Compound; Symmetry; System; Method; Remark; Result
OH-terminated amorphous HfO₂ (6.7 OH nm⁻²); -; "reaction O-H* + Hf(NMe2)4 → O-Hf(NMe2)3* + HNMe2 (Hf(NMe2)4 = tetrakis(dimethylamido)hafnium) at a full inhibitor layer of hexanethiol (bound by HexSH + OH* → C6H13S* + H2O; 4.2 per nm²), less one molecule per cell,, simulation cell cross-section 1.19 nm²"; r2SCAN+rVV10; "not checked against measurements; one patch of a glass that a learned potential made"; energy of the adsorbed products relative to the separated reactants 0.28 eV
alpha-NbO2; I41/a; S on O's site, on the 16f site with 3 Nb neighbours at a mean 2.04 Å; DD-RSH-CAM; this charge state isn't settled; "r_min(S–Nb), charge state q = +2 2.35 angstrom; off-centre displacement of the S atom at charge +2 0.12 angstrom; r_min(S–Nb), charge state q = 0 2.35 angstrom; off-centre displacement of the S atom at charge 0 0.12 angstrom"
V_O with 2 added F near the a-SiO₂/a-InGaZnO₄ interface; -; 0.8 Å from interface 1 on the amorphous InGaZnO₄ side; TASK; "one site in one model; includes a wider rearrangement of the stack; the same calculation in HSE06 missed its lab check"; +2/0 trap level above the valence band edge of amorphous InGaZnO₄ 0.03 eV
BeO; P6₃mc; I3 (T2) stacking fault on (0001); DFT (r2SCAN); not checked against measurements; "planar fault energy 72.8 mJ/m²; unrelaxed fault energy 74.6 mJ/m²"
surface dissociation step CH₂CHCHC* + * → CHCHCHC* + H* on Al/Rh-terminated RhAl(110); -; -; rev-vdW-DF2; -; "length of the breaking C-H bond in the transition state 1.57 angstrom; abs(ν_imag) at the TS, rigid slab 693 1/cm; net Bader charge of the adsorbate at the transition state -1.36 e; ZPE correction to Ea,fwd -0.19 eV"
amorphous InGaZnO₄ quenched at 3 K/ps; -; "O atom (bonded to 3 In and 1 Zn; 3.46 Å from the defect) at an O vacancy (charge 0; the missing O was bonded to 1 In, 1 Ga and 2 Zn; nearest metals Ga at 1.6 Å, Zn at 1.9 Å, Zn at 2.5 Å, In at 2.5 Å and Ga at 3.5 Å)"; DFT (r2SCAN); "such values missed their lab check; a learned potential made the glass; the sign means little, as η is near 1"; "¹⁷O quadrupole coupling constant (C_Q) 2.09 MHz; electric field gradient asymmetry parameter 0.95"
intermediate of the gas-phase ligand exchange CoCp(CO)2 + AlH3 → CoH(CO)2 + AlH2Cp; -; singlet spin state, old bonds retained alongside the new; ωB97M-V//ωB97X-D3(BJ); not checked against measurements; ΔH_298 with respect to the isolated reactants 1.1 kJ mol⁻¹
a-SiO₂ with 4.1 F/nm²; -; full inhibitor layer of (dimethylamino)trimethylsilane (bound by SiMe3(NMe2) → SiC3H9* + C2H6N*, opening a bond of the surface), inhibitor coverage 0.7 nm⁻² (molecules), 1.45 nm² cell; r2SCAN+rVV10; "one more molecule would fit; one patch of a glass that a learned potential made; sensitive to the site; the slab has a lower form; this layer may not form"; "projected vdW area of the molecules per unit surface area, overlaps counted once 0.35; maximum pinhole diameter 6.2 angstrom; ⟨z_top⟩ of the adsorbed molecules relative to the surface 2.3 angstrom"
gas-phase reaction Sn(iPr-amd)2 + H2O → Sn(OH)(iPr-amd) + HiPr-amd; -; iPr-amd: N,N'-diisopropylacetamidinato; ωB97M-V; -; "magnitude of the imaginary vibrational frequency at the first-order saddle point 402 1/cm; O-H distance of the breaking bond at the TS 1.123 angstrom; Sn-N distance of the breaking bond at the TS 3.215 angstrom; d(N-H) of the forming bond in the transition state 1.387 angstrom; d(Sn-O) of the forming bond in the transition state 2.314 angstrom"
O impurity at the (112̄3) symmetric tilt boundary with [11̄00] tilt axis in hexagonal close-packed Ru; -; Γ = 1/0.83 atoms/nm²; DFT (PBEsol); only its sign in r2SCAN was checked against measurements; Δ(2γ_int) per solute atom in the Rice-Wang model, solute at its most stable site on either fracture surface (negative = embrittling) -2.61 eV
reaction Mo(N(CH3)2)(NH2)* + H* → Mo(NH2)* + HN(CH3)2* on Mo/N-terminated β-Mo2N(001); -; -; harmonic transition-state theory on optB88-vdW//rev-vdW-DF2; "the same calculation in rev-vdW-DF2 missed its lab check on barriers; the saddle is only one stage's, and another may be higher; DFT didn't follow the whole path"; "log₁₀(k1/s⁻¹), forward step, per site with θ = 1 for each adsorbed reactant, T = 200 °C -5.6; log₁₀(k1/s⁻¹), forward step, per site with θ = 1 for each adsorbed reactant, T = 300 °C -2.3; log₁₀(k1/s⁻¹), forward step, per site with θ = 1 for each adsorbed reactant, T = 400 °C 0.1; log₁₀(k_−1/s⁻¹), reverse step, per site with θ = 1 for each reacting adsorbate, T = 300 °C 8.3"
second intermediate in the aqueous oxidation of the Si-Si bond of Si(GeH3)(SiH3)(OH)-SiH3 (a cluster model of SiGe) by peracetic acid; -; "3 further explicit waters, etchant at 1 mol/L, multistep oxidation; at this point: adduct"; ωB97M-V/SMD//B3LYP-D4; -; "Wiberg bond index (WBI) for the Si-Si bond to the departing group 0.91; charge of the central Si in Knizia's intrinsic atomic orbital scheme 0.72 e; q_IAO(leaving Si) 0.35 e"
clean W(110); -; "reaction Hf(NMe2)4 → C8H23HfN4* + H* (by C-H scission; Hf(NMe2)4 = tetrakis(dimethylamido)hafnium) at a full inhibitor layer of butanoic acid (bound by nPrCOOH → C4H7O* + O* + ½ H2; 4.0 per nm²), surface cell area 1.48 nm², p = 10 Pa"; transition-state theory on optB88-vdW//r2SCAN+rVV10; "not checked against measurements; a product has no bond to the surface, and might desorb; an unconfirmed saddle; assumes that the H is carried off; with estimated vibrations"; "log10 of the net turnover frequency in s⁻¹ at 150 °C, neglecting competing reactions -1.5; log10 of the net turnover frequency in s⁻¹ at 250 °C, neglecting competing reactions -2.5; log10 of the net turnover frequency in s⁻¹ at 350 °C, neglecting competing reactions -3.2"
beta-Si₃N₄; -; Zr_Si; DFT (r2SCAN); the spin is unsure; "number of unpaired electrons in the 0 charge state 0.0; number of unpaired electrons in the -1 charge state 1; number of unpaired electrons in the -2 charge state 0.0; number of unpaired electrons in the -4 charge state 0.0; Zr site-projected magnetic moment inside the PAW augmentation sphere, defect charge -1 0.42 μ_B"
amorphous oxide with a metal composition of In:Ga:Zn = 10:1:1; -; "O atom (bonded to 2 In and 1 Ga; 3.60 Å from the defect) at interstitial H (charge +1; as a hydroxyl; nearest metals Zn at 2.2 Å, In at 2.5 Å, In at 2.6 Å, In at 2.7 Å and In at 2.9 Å)"; DFT (r2SCAN); "such values missed their lab check; a learned potential made the glass"; "¹⁷O quadrupole coupling constant (C_Q) 4.09 MHz; electric field gradient asymmetry parameter 0.17"
SiBr₂Cl₂* → SiBr₂Cl* + Cl* on the Mo/Si-terminated (110) surface of tetragonal MoSi₂; -; -; optB88-vdW//rev-vdW-DF2; not checked against measurements; ΔrE for separately adsorbed species -0.54 eV